DFT results

Task: estimate the r2SCAN meta-GGA result for Hg2Zn3Te5 (Cm).
Answer: harmonic average of the effective mass of holes over crystal directions 0.149 m0